First-principles data

At the r2SCAN+rVV10 level, a gain peak (mostly the C-H stretch of CH3 bonded to N) in the infrared difference spectrum (after less before, reacting groups only, field normal to the surface, 20 cm-1 line width) of the step SiMe3* → SiMe2* + Me* (earlier: SiMe3(NMe2) dissociates at its bond to NMe2) on bare iridium (111) substrate (computational cell 1.0 nm² in area) (remark: not checked against measurements; the product may have lower forms) shows an IR intensity gained per cell (single-line equivalent at equal height) of 6.7 km/mol.
At the r2SCAN+rVV10 level, a gain peak (mostly the antisymmetric deformation of CH3 bonded to C) in the infrared difference spectrum (after less before, reacting groups only, field normal to the surface, 20 cm-1 line width) of the step O-H* + Si(nPr)Cl3 → O-Si(nPr)Cl2* + HCl on (0001)-oriented α-Al2O3 with a hydroxylated surface (15.3 bridging OH sites/nm²) (computational cell 1.4 nm² in area) (remark: not checked against measurements; the product may have lower forms) shows an IR intensity gained per cell (single-line equivalent at equal height) of 8.3 km/mol.
At the r2SCAN+rVV10 level, a gain peak (mostly the symmetric C-H stretch of CH3 bonded to Si) in the infrared difference spectrum (after less before, reacting groups only, field normal to the surface, 20 cm-1 line width) of the step N-H* + SiMe3(NMe2) → N-SiMe3* + HNMe2 on amorphous Si3N4 with 4.3 NH2/nm² and 4.3 NH/nm² (computational cell 1.2 nm² in area) (remark: not checked against measurements; one small patch, and a learned potential made the glass; the product may have lower forms) shows an IR intensity gained per cell (single-line equivalent at equal height) of 3.8 km/mol.
At the r2SCAN+rVV10 level, a gain peak (mostly the antisymmetric C-H stretch of CH3 bonded to Si) in the infrared difference spectrum (after less before, reacting groups only, field normal to the surface, 20 cm-1 line width) of the step SiMe3(NMe2) → SiMe3* + NMe2* on p(2×2) asymmetric-dimer phase of bare Ge(100) (computational cell 1.3 nm² in area) (remark: not checked against measurements; the product may have lower forms) shows an IR intensity gained per cell (single-line equivalent at equal height) of 14 km/mol.
At the r2SCAN+rVV10 level, a gain peak (mostly the antisymmetric deformation of CH3 bonded to N) in the infrared difference spectrum (after less before, reacting groups only, field normal to the surface, 20 cm-1 line width) of the step La-O-H* + Hf(NMe2)4 → La-O-Hf(NMe2)3* + HNMe2 (earlier: LaCp3 binds at O-H and loses Cp as CpH, then H2O replaces the grafted group's Cp with OH, releasing CpH (twice)) on α-cristobalite SiO2(101) with a single-silanol density of 4.9 nm⁻² (computational cell 1.6 nm² in area) (remark: not checked against measurements; other bonds also changed, which the equation doesn't show; the product may have lower forms) shows an IR intensity gained per cell (single-line equivalent at equal height) of 12 km/mol.
At the r2SCAN+rVV10 level, a gain peak (mostly the rock of CH3 bonded to N; the lower in wavenumber of 2 such) in the infrared difference spectrum (after less before, reacting groups only, field normal to the surface, 20 cm-1 line width) of the step SiMe2(NMe2)2 → SiMe2(NMe2)* + NMe2* on bare monoclinic HfO2(-111) (1.3 nm² cell) (remark: not checked against measurements; the product may have lower forms) shows an IR intensity gained per cell (single-line equivalent at equal height) of 1.3 km/mol.
At the r2SCAN+rVV10 level, a gain peak (mostly the antisymmetric C-H stretch of CH3 bonded to N) in the infrared difference spectrum (after less before, reacting groups only, field normal to the surface, 20 cm-1 line width) of the step Si-H* + Mo(NtBu)2(NMe2)2 → Si-Mo(NtBu)2(NMe2)* + HNMe2 on H/Si(100)-(2×1) at 1 ML coverage (one H on each dimerized Si) (computational cell 1.2 nm² in area) (remark: not checked against measurements; the product may have lower forms) shows an IR intensity gained per cell (single-line equivalent at equal height) of 50 km/mol.
According to r2SCAN+rVV10, a gain peak (mostly the antisymmetric C-H stretch of CH3 bonded to N; the lower in wavenumber of 2 such) in the infrared difference spectrum (after less before, reacting groups only, field normal to the surface, 20 cm-1 line width) of the step SiMe3(NMe2) → SiMe3* + NMe2* on bare hexagonal La2O3(0001) (computational cell 1.2 nm² in area) (remark: not checked against measurements; the product may have lower forms) has an IR intensity gained per cell (single-line equivalent at equal height) of 25 km/mol.